DFT results

Compound; Space group; Theory; min. cell-doubling phonon freq. (r2SCAN, imaginary as negative) [cm⁻¹]; Maximum Γ-point phonon frequency ω_max (r²SCAN, no non-analytic term correction) [cm⁻¹]; E_ZPE (r2SCAN) [meV/atom]; Maximum phonon wavenumber at the r2SCAN level [cm⁻¹]; Lowest zone-centre optical mode frequency calculated with r2SCAN (negative if imaginary) [cm⁻¹]
lithium iron molybdenum oxide Li3FeMoO5; P1, No. 1; harmonic phonons (r2SCAN, with PBEsol+U's Born charges); 75; 721; 70.7; 745; 100